DFT results

Crystal  Space group  System  Functional  Remark  Result
Au2 Sn1 Sr1 Zn1 (100) surface  I$\bar{4}$m2  4.4 Å film  LDA  -  N(E) within ~0.2 eV of E$_F$ 0.707 states/eV per atom
Rh5 Ti6 V1  C2/m  Au$_{Rh}$ (next to 4 Rh, 8 Ti and 2 V), 1 in 15  r2SCAN+rVV10  -  substitution energy 1.5 eV
Sc4RhGa3  P4/mmm  (110) surface, 9.3 Å film  r2SCAN+SOC  -  N(E) within ~0.2 eV of E$_F$ 0.672 states/eV per atom
Al2 Cd1 Te4  P$\bar{4}$2m  Zn$_{Al}$, 1 in 8  r2SCAN  -  unit-cell parameter a 5.968 Å; lattice constant c 6.448 Å; average distance from the dopant site to its 4 nearest neighbors 2.668 Å; relative change in mean atomic volume -0.287 %
Sb1 Se1 Zr1  C2/m  Mo$_{Sb}$, 1 in 10  r2SCAN  -  unit-cell parameter a 6.720 Å; unit-cell parameter b 13.48 Å; lattice constant c 3.673 Å; average distance from the dopant site to its 6 nearest neighbors 2.884 Å; relative change in mean atomic volume -1.530 %
Cd4 S1 Te3  Pmn2$_1$  Sb$_{Cd}$ (site 3 of 3), 1 in 16  r2SCAN+D3(BJ)-ATM  -  total magnetization of the cell 1 Bohr magnetons; largest atomic spin magnetic moment 0.364 Bohr magnetons
Al2 C3 Mo2 Ti3  R3m  neutral V$_{C}$ (site 3 of 3), 40-atom cell, from the pure elements  PBEsol  -  ΔE$_f$ 2.4 eV
Pb5 S1 Se3 Te1  Cm  -  PET-OMAD-S (machine-learned potential)  -  bulk elastic modulus 47 GPa
ScFe6Ge4  R-3m  Si substituting for Ge (10-fold site), 1 in 16  r2SCAN  not the ground state  unit-cell parameter a 5.081 Å; lattice constant c 20.13 Å; average distance from the dopant site to its 10 nearest neighbors 2.539 Å; relative change in mean atomic volume -0.505 %
Ga1 Mg3 Zn8  Cm  neutral V$_{Zn}$ (site 4 of 6), 36-atom cell, from the pure elements  PBEsol  -  ΔE$_f$ 0.4 eV
Hg2As3Br  C2/c  -  HSE06  -  calculated widest DOS gap near the Fermi level E$_F$ 1.487 eV; calculated energy separation between the highest filled and lowest empty states 1.487 eV
C4 La1 N8 Rb1 Si1  I$\bar{4}$  neutral Si$_{C}$, 30-atom cell, from the pure elements  PET-OMat-S (machine-learned potential)  -  ΔE$_f$ 0.9 eV